Simulation summary

| Crystal | System | Theory | Remark | Result |
|---|---|---|---|---|
| amorphous SiO2 with 2.1 OSiMe3 and 2.1 OH per nm² | etch step (*O)3Si(OH) + HF(g) + HF(g) → (*O)2SiF(OH) + *OH + HF(g) (HF breaking the Si-O back bond, with a second HF as the proton's relay), at the Si that starts bonded to O at 1.60, O at 1.61, O at 1.62 and O at 1.65 Å, whose 1.60 Å bond breaks, 1.45 nm² cell | rev-vdW-DF2//r2SCAN+rVV10 | r2SCAN+rVV10 missed its lab check on barriers; a better way to the gas may need less; a higher saddle may lie on the way; one patch of a glass that a learned potential made; one site of one small amorphous model | overall reaction barrier, taken as the greatest climb from any state to a later one on the energy profile including desorption 1.56 eV |
| NH$_2$NH on Cl-precovered Ru(0001) (5.9 Cl/nm²) | slab area 1.02 × 10⁻¹⁴ cm² per cell | RPBE//rev-vdW-DF2 | the same calculation in rev-vdW-DF2 missed its lab check on clean surfaces | formation energy relative to NH$_3$(g) and H$_2$(g) 1.52 eV; adsorption energy difference from the bare surface (positive if weaker) 0.44 eV |
| Zn(C$_2$H$_5$)$_2$* dissociating to Zn(C$_2$H$_5$)* + C$_2$H$_5$* on Mo(110) carrying 2.3 preadsorbed (Cp) per square nanometre | slab area 1.75 × 10⁻¹⁴ cm² per cell | RPBE//rev-vdW-DF2 | no saddle was found on the path | E$_a$,app along the proposed path (gas-phase reactant as reference) 0.47 eV |
| reaction Sc(MeCp)3* → Sc(MeCp)2* + (MeCp)* on Al/Sc-terminated Al3Sc(111) precovered with 6.9 CH3 per nm² | slab area 2.03 × 10⁻¹⁴ cm² per cell | rev-vdW-DF2 | this method missed its lab check on clean surfaces' barriers; only an estimate, as no saddle converged; it binds differently on the clean surface; the clean surface's value is doubtful | ΔE$_a$,app (covered − clean), with gas-phase reference states 2.21 eV |
| amorphous multicomponent oxide with In, Ga and Zn cations in a mole ratio of 3:2:1 | Ga atom (bonded to 4 O; to 5 O without the defect; 2.16 Å from the defect) at an O vacancy (charge 0; the missing O was bonded to 2 In and 1 Ga; nearest metals In at 1.5 Å, In at 1.8 Å, Ga at 2.2 Å, In at 3.6 Å and Ga at 3.7 Å) | r2SCAN meta-GGA | such values missed their lab check; a learned potential made the glass; the structure isn't a minimum in HSE06 | C_Q(⁷¹Ga) 19.2 MHz; electric field gradient asymmetry parameter 0.46 |
| amorphous multicomponent oxide with In, Ga and Zn cations in a mole ratio of 2:3:1 | In atom (neighbours O at 2.14, 2.16, 2.19, 2.24, 2.29 and 2.56 Å; nearest metal Ga at 2.91 Å), non-defective cell, melt-quench realization 5 | r2SCAN meta-GGA | not checked against measurements; a learned potential made the glass | initial-state In 1s core-level shift (CLS) from the mean In binding energy in the defect-free film 0.14 eV |
| SiCl$_4$ adsorbed on the Cl-precovered Si-terminated C54-TiSi$_2$(111) surface (10.3 Cl/nm²) | slab area 1.36 × 10⁻¹⁴ cm² per cell | rev-vdW-DF2 | the surface itself rearranges; the layer rearranges into a lower form than its reference; an adsorbed state may be short-lived; the layer has a lower arrangement that the search missed; may include a further rebuilding of the surface | length of the longest Cl-Si bond within the adsorbed species 2.04 angstrom |
| zinc blende Si$_{0.5}$Ge$_{0.5}$ | Co on the Si site (CoSi), an ordered alloy, charge -2, spin 3/2, about Td symmetry, nucleus: Ge with 4 Si at 2.39 to 2.41 Å, 6.05 Å from the atom with the most spin, mean of 12 alike | HSE06 hybrid DFT | - | Voronoi spin population of the atom 0.010 electrons; PAW-sphere s spin population of the atom 0.002 electrons; p-orbital spin population in the atom's PAW sphere 0.004 electrons |